Simulation summary

Within DFT-r2SCAN, Hg2Zn3S5 (R3m) is found to have a V/N of 22.0 Å³ per atom.
Within DFT-r2SCAN, MgCd4SeTe4 (Imm2) is found to have a V/N of 33.4 Å³ per atom.
Within B3PW91, In5PSb4 (I-4) is found to have a calculated minimum direct energy gap of 0.618 eV.
zinc-blende lanthanum nitride was studied in r2SCANh, where its calculated bandgap energy equals 2.16 eV.
KBaSb (F-43m) was studied in DFT-HSE06, where its Poisson's ratio (Voigt–Reuss–Hill average) equals 0.283, its aggregate compressional wave velocity V_P equals 3.107 km/s, its speed of sound (shear waves, polycrystal) equals 1.710 km/s and its elastic Debye temperature θ_D equals 157.6 K.
Within DFT-r2SCAN, V2PdC (R3m) is found to have an electronic DOS in a window of about ±0.2 eV centered on the Fermi energy of 0.814 states/eV per atom and a ⟨v_F⟩ of 2.552 10⁵ m/s.
LiNbTe2 (P6_3/mmc) was studied in DFT (LDA), where its softest optical mode frequency at q = 0 (negative if unstable) equals 36.84 cm^-1.
Sr2InTaO6 (C2/m) was studied in DFT-PBEsol, where its average In-site bond length (6 nearest neighbors) equals 2.149 Å.
Mg2STe (P3m1) (-3% uniaxial strain along [0001], other dimensions held) was studied in DFT-r2SCAN (remark: without LO-TO splitting), where its top zone-centre optical mode equals 382 cm^-1.
Within r2SCAN+rVV10, PbO (lead(II) oxide) (Pnma) (-3% biaxial strain in (100), no Poisson relaxation) (remark: doubtful) is found to have a longest Pb–X distance (X = first-shell neighbor) of 2.435 Å.
Within PET-OMat-S (machine-learned potential), HgBeZn2S4 (R3m) is found to have a Voigt–Reuss–Hill shear modulus of 28.57 GPa, an E_VRH of 74.91 GPa, an elastic stiffness c11 of 100.5 GPa, an elastic stiffness c12 of 42.63 GPa, an elastic stiffness c13 of 43.01 GPa and an elastic stiffness c33 of 142.9 GPa.
Ta4W5 (P-3m1) was studied in MACE-MPA-0 (machine-learned potential), where its ΔH_f equals -0.12 eV atom⁻¹.
A15 niobium-germanium was studied in WC, where its electronic DOS in a window of about ±0.2 eV centered on the Fermi energy equals 1.415 states/eV per atom.
Within MACE-MPA-0 (machine-learned potential), Rh4CuAl5 (P-6m2) is found to have a bulk modulus B_0 of 126 GPa.
LaAg2Al2 (I4/mmm) (+1% axial strain in the [110] direction) was studied in DFT (LDA), where its calculated bandgap energy equals 0.00 eV.
Within DFT-HSE06, Ni2CuGa (P4/mmm) ([110]–[001] shear strain: +4.5%) is found to have a softest optical mode frequency at q = 0 (negative if unstable) of 146.4 cm^-1.
Within DFT-r2SCAN, K2NiBr5 (I4mm) is found to have a magnetic moment of 0.12 Bohr magnetons per atom.
PtSeTe (P3m1) was studied in DFT-HSE06, where its electronic DOS in a window of about ±0.2 eV centered on the Fermi energy equals 0.248 states/eV per atom and its ⟨v_F⟩ equals 4.950 10⁵ m/s.
hcp Ag (P63/mmc) (+2.25% shear strain between [11-20] and [0001]) was studied in DFT (LDA), where its softest optical mode frequency at q = 0 (negative if unstable) equals 70.17 cm^-1.
Within DFT-HSE06, Ba3MoO6 (R-3) is found to have a unit-cell parameter a of 10.27 Å, a c-axis length of 11.98 Å, a density of 5.501 g/cm3, a mean nearest-neighbour distance of 2.135 Å and a mean interatomic distance between molybdenum and its 6 nearest neighbouring atoms of 1.926 Å.
Within WC, RbSrH2F (P4/mmm) is found to have a calculated bandgap energy of 2.44 eV.
SrThCl6 (R-3) was studied in DFT-PBEsol, where its ΔH_f equals -2.31 eV atom⁻¹.
Within HISS, MnGaGe (P4/nmm) (-3.6% isotropic strain within the (100) plane) (remark: doubtful) is found to have an elastic strain energy of 23.48 meV atom⁻¹ and a mean in-plane normal stress in the tension-positive convention of -6.350 GPa.
Within DFT (LDA), In2Al2P3Sb (R3m) (+2% isotropic strain within the (11-20) plane) is found to have an elastic strain energy of 8.192 meV atom⁻¹ and a mean in-plane normal stress in the tension-positive convention of 2.688 GPa.